Computed values

Task: estimate the HSE result for Al5CoTaTi in P4/mmm (keeping the TiTaNbAl5 lattice).
Answer: net magnetization 0.6 μB/atom